r2SCAN+rVV10 gives the Cr5V4 (110) surface (I4/mmm) (film thickness 12.2 Å) a mean density of states in a window of roughly ±0.2 eV centred on EF of 0.868 states/eV per atom.
BEEF-vdW predicts that In2Pt4YCa (P-6m2) has a mean density of states in a window of roughly ±0.2 eV centred on EF of 0.428 states/eV per atom.
HSE12s predicts that the Pt2YBaP2 (11-20) surface (P-3m1) (film thickness 6.2 Å) has a mean density of states in a window of roughly ±0.2 eV centred on EF of 0.598 states/eV per atom.
DFT (r2SCAN) predicts that the Ni6Ir2Mn (010) surface (P-1) (film thickness 8.5 Å) (remark: not the ground state) has a mean density of states in a window of roughly ±0.2 eV centred on EF of 0.940 states/eV per atom, a degree of spin polarisation around EF of -47.05 % and a highest spin moment of any atom of 3.637 μB.
MVS gives the GaPtSc (010) surface (Pnma) (film thickness 8.7 Å) a mean density of states in a window of roughly ±0.2 eV centred on EF of 0.467 states/eV per atom.
DFT (LDA) gives the Cu4BaP2 (110) surface (C2/m) (film thickness 11.4 Å) a mean density of states in a window of roughly ±0.2 eV centred on EF of 0.319 states/eV per atom.
DFT-PBEsol predicts that the (11-20) surface of SrMgZn2Si2 (P-3m1) (8.4 Å film) has a mean density of states in a window of roughly ±0.2 eV centred on EF of 0.151 states/eV per atom.
rMS-RPBEl gives the PtTi (010) surface (Pnma) (film thickness 8.9 Å) a mean density of states in a window of roughly ±0.2 eV centred on EF of 1.162 states/eV per atom.